{"compound": "S substituting for Co at the coincidence interface of Si-terminated CoSi2(111) with N-terminated wurtzite AlN(000-1)", "system": "substituting on the most open Co site, one solute atom per 1.10 nm², matched at 9:13 surface cells, rotated by 13.9°, AlN strained by 0.7% and 0.7%", "method": "DFT-r2SCAN", "remark": "not checked against measurements; an idealized interface, with no sites tried inside the AlN; the solute relaxes over 1 Å off that site", "segregation energy from substitutional solution in the CoSi2 bulk (negative when the solute is bound) [eV]": -0.60}
{"compound": "anosovite-type tritantalum pentanitride", "system": "Ti_Ta, 4c Wyckoff site, 6 N neighbors at an average of 2.08 Å, chemical potentials referenced to the elemental phases (Δμ_i = 0)", "method": "r²SCAN with HSE06 band edges", "remark": "not checked against measurements", "midgap formation energy [eV]": 0.33, "ground-state defect charge for E_F − E_V = E_g/2 [e]": -1}
{"compound": "bare amorphous InGaZnO4", "system": "Cl atom (bonded to In, and to In of the surface) of intact adsorbed InCl3, coverage 0.86 per nm²", "method": "PBEsol ΔSCF on r²SCAN+rVV10 geometries", "remark": "not checked against measurements; one small patch, and a learned potential made the glass", "ΔE_B(Cl 2p3/2) relative to In-bonded Cl in InCl3 gas [eV]": -1.39}
{"compound": "ScAl7N8", "space_group": "Cm, no. 8", "system": "Mg_Al, chemically ordered alloy, 2a site, 4 N neighbors, mean bond length 1.91 Å", "method": "r²SCAN with HSE06 band edges + a polaron self-interaction correction", "remark": "this method missed its lab check on levels", "zero-phonon line for electron capture in charge state 0 [eV]": 4.24, "Franck–Condon shift for electron capture at charge 0 [eV]": 0.60, "mean phonon energy ħω for electron capture at q = 0 [meV]": 71, "Huang–Rhys factor (lower bound) for electron capture in the 0 charge state": 8.4, "classical energy barrier to non-radiative electron capture by the defect in charge state 0 [eV]": 5.47, "emission FWHM at 300 K for electron capture in charge state 0 [eV]": 0.52}
{"compound": "Ru(10-15): cyclo[C(CH2CH3)CH2CH2CH2CH2CH]* → cyclo[C(CH2CH3)CH2CH2CH2CHCH]* + H*", "method": "rev-vdW-DF2", "remark": "this method missed its lab check", "energy barrier for the surface reaction from the adsorbed initial state [eV]": 0.06, "apparent activation energy relative to the gas-phase reactant [eV]": -2.08}
{"compound": "Si0.5Ge0.5(100)-(2×1), with one F on each dimer atom", "system": "etch step (*Si)2(*SiF)GeF + F2(g) → (*Si)(*SiF)GeF2 + *SiF (F2 breaking the Ge-Si back bond), at a site where one Ge atom starts bonded to F at 1.74, Si at 2.40, Si at 2.41, Si at 2.46 Å, 1.22 nm² cell", "method": "ωB97M-V//r²SCAN+rVV10", "remark": "not checked against measurements; one random arrangement of the alloy", "reaction energy referenced to the separated reactants [eV]": -6.49}
{"compound": "gas-phase protolysis Al(CH3CH(CH3)O)(CH3)2 + N2H4 → Al(NH2NH)(CH3)2 + CH3CH(CH3)OH", "method": "ωB97X-D3(BJ)", "ΔS_r(T = 298 K, P = 1 bar) [J/(mol K)]": -4.4, "zero-point vibrational energy contribution to the heat of reaction [kJ mol⁻¹]": -1.3}
{"compound": "gaseous AlH(OMe)", "system": "name: hydrido(methoxo)aluminium", "method": "ωB97M-V//ωB97X-D3(BJ)", "Al-centred 3p character of the orbital holding the additional electron in the structurally relaxed anion [%]": 47, "Al-centred 3s character of the orbital holding the additional electron in the structurally relaxed anion [%]": 33, "H-centred 1s character of the orbital holding the additional electron in the structurally relaxed anion [%]": 14, "rms radius of the anion orbital holding the extra electron after geometry relaxation [Å]": 2.0}
{"compound": "a shorted capacitor of wurtzite AlN (0001) between Ti(0001) electrodes", "system": "8 cation planes thick, hcp Ti strained to fit the film, single domain", "method": "r²SCAN+rVV10", "remark": "not checked against measurements", "principal strain ε_min of the electrode constrained to the film lattice (negative if compressive) [%]": 5.9, "upper principal value of the electrode's lattice-mismatch strain when fitted to the film (positive if stretched) [%]": 5.9}
{"compound": "capture of a free electron by vapor-phase C2F5Br with dissociation to CF2Br⁻ + CF3", "system": "parent molecule: bromopentafluoroethane", "method": "B2GP-PLYP-D3(BJ)//ωB97X-D3(BJ)", "remark": "not checked against measurements", "thermochemical threshold at 0 K [eV]": 1.61}
{"compound": "gas-phase dissociative electron attachment e⁻ + GaH3(OMe2) → GaH3⁻ + Me2O", "method": "PBE0-D3(BJ)//ωB97X-D3(BJ)", "remark": "not checked against measurements", "thermochemical threshold at 0 K [eV]": 0.25}
{"compound": "Ta-substituted orthorhombic Pca2_1 ZrO2 (Ta on 12.5% of cation sites) compensated by vacancies on 3.12% of cation sites", "system": "at zero stress, single quasirandom Zr27Ta4O64 supercell without domain walls, tensor axes: 1 long axis, 3 along P (P = 0 in fluorite)", "method": "DFT-PBEsol", "remark": "not checked against measurements", "d33 [pm/V]": -3.6, "d31 [pm/V]": -3.1, "d32 [pm/V]": -2.8, "d15 [pm/V]": -3.1, "d24 [pm/V]": 11.9, "d33,f of a substrate-clamped film along the c axis [pm/V]": -5.46}